Simulation summary

SrCu2AlS4 [I-42m] by r2SCAN => Sr 4d PDOS at EF (states/eV/Sr atom) 0.036, Cu 3d PDOS at EF (states/eV/Cu atom) 0.59, Al 3p PDOS at EF (states/eV/Al atom) 0.039, S 3p PDOS at EF (states/eV/S atom) 0.33